Computed values

* NbTa₃S₈, Se-for-S substitution (SeS) (next to 1 Nb and 2 Ta) in a sheet, sublattice concentration 1/24: PET-OMAD-S (machine-learned potential) ΔE_sub 0.4 eV
* CaPbMo2O8 in I-4, Ta substituting for Mo (site 1 of 2), 1 in 4: PBEsol ΔE_sub -0.8 eV
* SiGe in Pmm2, Sb substituting for Ge (site 3 of 4), 1 in 12: LDA ΔE_sub 0.9 eV
* monoclinic Mg₃PAs in Pm, Sb-for-Mg substitution (SbMg) (site 1 of 3), sublattice concentration 1/18: r2SCAN (remark: doubtful: it includes the strain energy of another functional's geometry) ΔE_sub 3.7 eV
* MgCuSn in F-43m, Al substituting for Mg, 1 in 8: LAK (remark: doubtful: it includes the strain energy of another functional's geometry) ΔE_sub 0.4 eV
* TiHfS₂Se₂, P-for-S substitution (PS) in a sheet, sublattice concentration 1/12: r2SCAN ΔE_sub 2.6 eV
* trigonal ZnCdTe₂ in P3m1, Sb-for-Cd substitution (SbCd) (site 3 of 3), sublattice concentration 1/12: PBEsol ΔE_sub 2.3 eV
* trigonal GaSrGeH in P3m1, Na-for-Sr substitution (NaSr), sublattice concentration 1/9: PBEsol+D3 (remark: doubtful: it includes the strain energy of another functional's geometry) ΔE_sub 2.2 eV